First-principles data

Within transition-state theory on rev-vdW-DF2//r2SCAN+rVV10, the reaction O-H* + Ru(tmm)(CO)3 → O-Ru(CO)3(tmm·H)* (Ru(tmm)(CO)3 = tricarbonyl(trimethylenemethane)ruthenium) at a full inhibitor layer of (tert-butyl)(dimethylamino)dimethylsilane (bound by SiMe2(tBu)(NMe2) + H* → SiC6H15* + C2H7N; 2.1 per nm²) on a-SiO₂ (4.1 OH/nm²) (10 Pa gas pressure, 1.45 nm² cell) (remark: not checked against measurements; from a constrained structure, not a true saddle; one patch of a glass that a learned potential made; the product can fall back, so it assumes a further step that takes 1 s; the slab has a lower form; with estimated vibrations) is found to have a common logarithm of the net per-site reaction rate in s⁻¹ at 150 °C, competition from other reactions ignored of -21.5, a common logarithm of the net per-site reaction rate in s⁻¹ at 250 °C, competition from other reactions ignored of -20.2 and a common logarithm of the net per-site reaction rate in s⁻¹ at 350 °C, competition from other reactions ignored of -19.2.

Within transition-state theory on rev-vdW-DF2//r2SCAN+rVV10, the reaction Mo(MeCp)(CO)2(NO) → O* + C8H7MoNO2* (Mo(MeCp)(CO)2(NO) = dicarbonyl(methylcyclopentadienyl)(nitrosyl)molybdenum) on bare cobalt(0001) (10 Pa gas pressure, 0.84 nm² cell) (remark: this method missed its lab check on sticking probabilities; other bonds change too; with estimated vibrations) is found to have a common logarithm of the net per-site reaction rate in s⁻¹ at 150 °C, competition from other reactions ignored of 4.2, a common logarithm of the net per-site reaction rate in s⁻¹ at 250 °C, competition from other reactions ignored of 4.2, a common logarithm of the net per-site reaction rate in s⁻¹ at 350 °C, competition from other reactions ignored of 4.1 and a common logarithm of the net per-site reaction rate in s⁻¹ at 450 °C, competition from other reactions ignored of 4.1.

The reaction SiH2I2 → SiH2I* + I* (opening one of the surface's Si-Si bonds) on H/Si(100)-(2×1) at one H per dimer atom (10 Pa gas pressure, 1.18 nm² cell) was studied in transition-state theory on HSE06-D3(BJ)//r2SCAN+rVV10 (remark: r2SCAN+rVV10 missed its lab check on sticking probabilities; with estimated vibrations), where its common logarithm of the net per-site reaction rate in s⁻¹ at 150 °C, competition from other reactions ignored equals -15.1, its common logarithm of the net per-site reaction rate in s⁻¹ at 250 °C, competition from other reactions ignored equals -12.2, its common logarithm of the net per-site reaction rate in s⁻¹ at 350 °C, competition from other reactions ignored equals -10.2 and its common logarithm of the net per-site reaction rate in s⁻¹ at 450 °C, competition from other reactions ignored equals -9.0.

Within transition-state theory on rev-vdW-DF2//r2SCAN+rVV10, the reaction MoO2Cl2 → MoO2Cl* + Cl* at a full inhibitor layer of trichloro(propyl)silane (bound by Si(nPr)Cl3 → SiC3H7* + 3 Cl*; 2.0 per nm²) on bare molybdenum(110) (10 Pa gas pressure, 1.54 nm² cell) (remark: not checked against measurements; from a constrained structure, not a true saddle; the inhibitors move aside, over an unknown barrier; the product can fall back, so it assumes a further step that takes 1 s; the top may be a constrained point on the way into the layer; with estimated vibrations) is found to have a common logarithm of the net per-site reaction rate in s⁻¹ at 250 °C, competition from other reactions ignored of -3.0, a common logarithm of the net per-site reaction rate in s⁻¹ at 400 °C, competition from other reactions ignored of -5.6 and a common logarithm of the net per-site reaction rate in s⁻¹ at 550 °C, competition from other reactions ignored of -7.1.

The reaction Mo(MeCp)(CO)2(NO) → Mo(MeCp)(CO)(NO)* + CO* (Mo(MeCp)(CO)2(NO) = dicarbonyl(methylcyclopentadienyl)(nitrosyl)molybdenum) at a full inhibitor layer of acetic acid (bound by AcOH → C2H3O2* + ½ H2; 7.4 per nm²), less one molecule per cell, on bare tungsten(110) (10 Pa gas pressure, 1.48 nm² cell) was studied in transition-state theory on rev-vdW-DF2//r2SCAN+rVV10 (remark: not checked against measurements; from a constrained structure, not a true saddle; other bonds change too; the inhibitors move aside, over an unknown barrier; the top may be a constrained point on the way into the layer; with estimated vibrations), where its common logarithm of the net per-site reaction rate in s⁻¹ at 150 °C, competition from other reactions ignored equals -35.1, its common logarithm of the net per-site reaction rate in s⁻¹ at 250 °C, competition from other reactions ignored equals -29.4 and its common logarithm of the net per-site reaction rate in s⁻¹ at 350 °C, competition from other reactions ignored equals -25.5.

The reaction SiMe3(NMe2) → SiC5H15N(H)* (in which the surface's O-H bond parts, with what it took from the surface in brackets; SiMe3(NMe2) = (dimethylamino)trimethylsilane) on amorphous WO₃ with an OH density of 4.1 nm⁻², as a model of native W oxide (10 Pa gas pressure, 1.46 nm² cell) was studied in transition-state theory on rev-vdW-DF2//r2SCAN+rVV10 (remark: this method missed its lab check on sticking probabilities; no saddle was found; one patch of a glass that a learned potential made; the product can fall back, so it assumes a further step that takes 1 s), where its common logarithm of the net per-site reaction rate in s⁻¹ at 150 °C, competition from other reactions ignored equals 2.4, its common logarithm of the net per-site reaction rate in s⁻¹ at 250 °C, competition from other reactions ignored equals -0.8, its common logarithm of the net per-site reaction rate in s⁻¹ at 350 °C, competition from other reactions ignored equals -2.9 and its common logarithm of the net per-site reaction rate in s⁻¹ at 450 °C, competition from other reactions ignored equals -4.5.

Within transition-state theory on r2SCAN+rVV10, the reaction GaCl3 → GaCl2* + Cl* on a-Al₂O₃ (7.2 OH/nm²) (10 Pa gas pressure, 1.11 nm² cell) (remark: this method missed its lab check on sticking probabilities; a higher saddle may lie on the way; includes a surface proton's move; one patch of a glass that a learned potential made; other bonds change too; the product can fall back, so it assumes a further step that takes 1 s; the slab has a lower form) is found to have a common logarithm of the net per-site reaction rate in s⁻¹ at 150 °C, competition from other reactions ignored of -4.6, a common logarithm of the net per-site reaction rate in s⁻¹ at 250 °C, competition from other reactions ignored of -3.8, a common logarithm of the net per-site reaction rate in s⁻¹ at 350 °C, competition from other reactions ignored of -3.3 and a common logarithm of the net per-site reaction rate in s⁻¹ at 450 °C, competition from other reactions ignored of -2.9.

The reaction [C11H19O2]* + Ru(EtCp)2 → EtCp* + [C11H19O2]Ru(EtCp) (Ru(EtCp)2 = bis(ethylcyclopentadienyl)ruthenium) at a full inhibitor layer of 2,2,6,6-tetramethyl-3,5-heptanedione (enol) (bound by Hthd + NH2* → C11H19O2* + NH3; 1.7 per nm²), less one molecule per cell, on amorphous Si3N4 with 4.3 NH2 and 4.3 NH per nm² (1.16 nm² cell, gas at 10 Pa) was studied in transition-state theory on optB88-vdW//r2SCAN+rVV10 (remark: not checked against measurements; crowded by its periodic images; from a constrained structure, not a true saddle; its edge-sharing tetrahedra may be unusually reactive; one patch of a glass that a learned potential made; the final products' energy is unknown; the reference layer relaxed to a lower form; the slab has a lower form; with estimated vibrations), where its common logarithm of the net per-site reaction rate in s⁻¹ at 150 °C, competition from other reactions ignored equals -72.9, its common logarithm of the net per-site reaction rate in s⁻¹ at 250 °C, competition from other reactions ignored equals -58.6 and its common logarithm of the net per-site reaction rate in s⁻¹ at 350 °C, competition from other reactions ignored equals -49.4.

Within transition-state theory on optB88-vdW//r2SCAN+rVV10, the reaction MoOF4 → MoOF3* + F* on wurtzite CoO(0001) with 5.7 bridging OH per nm² (a model of cobalt's native oxide) (1.40 nm² cell, gas at 10 Pa) (remark: r2SCAN+rVV10 missed its lab check on sticking probabilities; a higher saddle may lie on the way; includes a rearrangement of the surface; other bonds change too; the product can fall back, so it assumes a further step that takes 1 s; this method nearly closes the oxide's gap) is found to have a common logarithm of the net per-site reaction rate in s⁻¹ at 150 °C, competition from other reactions ignored of -1.2, a common logarithm of the net per-site reaction rate in s⁻¹ at 250 °C, competition from other reactions ignored of -0.9, a common logarithm of the net per-site reaction rate in s⁻¹ at 350 °C, competition from other reactions ignored of -0.6 and a common logarithm of the net per-site reaction rate in s⁻¹ at 450 °C, competition from other reactions ignored of -0.5.

Within transition-state theory on rev-vdW-DF2//r2SCAN+rVV10, the reaction [C2H3O2]* + Ru(EtCp)(NC4H4) → EtCp* + [C2H3O2]Ru(NC4H4)* (Ru(EtCp)(NC4H4) = (ethylcyclopentadienyl)(pyrrolyl)ruthenium) at a full inhibitor layer of acetic acid (bound by AcOH → C2H3O2* + ½ H2; 7.6 per nm²) on bare Ru(0001) (1.57 nm² cell, gas at 10 Pa) (remark: not checked against measurements; from a constrained structure, not a true saddle; the final products' energy is unknown; with estimated vibrations) is found to have a common logarithm of the net per-site reaction rate in s⁻¹ at 150 °C, competition from other reactions ignored of -91.8, a common logarithm of the net per-site reaction rate in s⁻¹ at 250 °C, competition from other reactions ignored of -74.4 and a common logarithm of the net per-site reaction rate in s⁻¹ at 350 °C, competition from other reactions ignored of -62.7.

Within transition-state theory on r2SCAN+rVV10, the reaction O-H* + Hf(NO3)4 → O-Hf(NO3)3* + HNO3 on H/O/TiN(111) with a full O layer on the next-layer N sites and an H:O ratio of 1:3, H sitting on O (10 Pa gas pressure, 0.93 nm² cell) (remark: this method missed its lab check on sticking probabilities; a lower path may exist; includes a rearrangement of the surface) is found to have a common logarithm of the net per-site reaction rate in s⁻¹ at 150 °C, competition from other reactions ignored of -1.8, a common logarithm of the net per-site reaction rate in s⁻¹ at 250 °C, competition from other reactions ignored of 1.1, a common logarithm of the net per-site reaction rate in s⁻¹ at 350 °C, competition from other reactions ignored of 2.1 and a common logarithm of the net per-site reaction rate in s⁻¹ at 450 °C, competition from other reactions ignored of 1.5.

Within transition-state theory on ωB97M-V//r2SCAN+rVV10, the reaction Hf(NEtMe)4 → Hf(NEtMe)3* + NEtMe* (Hf(NEtMe)4 = tetrakis(ethylmethylamido)hafnium) on bare amorphous HfO₂ substrate (10 Pa gas pressure, 1.19 nm² cell) (remark: r2SCAN+rVV10 missed its lab check on sticking probabilities; crowded by its periodic images; one patch of a glass that a learned potential made; the adsorbed molecule has a nearly broken bond) is found to have a common logarithm of the net per-site reaction rate in s⁻¹ at 150 °C, competition from other reactions ignored of 4.1, a common logarithm of the net per-site reaction rate in s⁻¹ at 250 °C, competition from other reactions ignored of 4.1, a common logarithm of the net per-site reaction rate in s⁻¹ at 350 °C, competition from other reactions ignored of 4.0 and a common logarithm of the net per-site reaction rate in s⁻¹ at 450 °C, competition from other reactions ignored of 4.0.

Within transition-state theory on r2SCAN+rVV10, the reaction Ru(tmm)(CO)3 → Ru(tmm)(CO)2* + CO (Ru(tmm)(CO)3 = tricarbonyl(trimethylenemethane)ruthenium) at a full inhibitor layer of ethanol (bound by EtOH + OH* → C2H5O* + H2O; 4.7 per nm²) on a-Ta₂O₅ (4.7 OH/nm²) (10 Pa gas pressure, 1.27 nm² cell) (remark: not checked against measurements; a surface atom is drawn up, over an unknown barrier; from a constrained structure, not a true saddle; one patch of a glass that a learned potential made; the final products' energy is unknown; the slab has a lower form; with estimated vibrations) is found to have a common logarithm of the net per-site reaction rate in s⁻¹ at 150 °C, competition from other reactions ignored of -38.8, a common logarithm of the net per-site reaction rate in s⁻¹ at 250 °C, competition from other reactions ignored of -31.6 and a common logarithm of the net per-site reaction rate in s⁻¹ at 350 °C, competition from other reactions ignored of -26.6.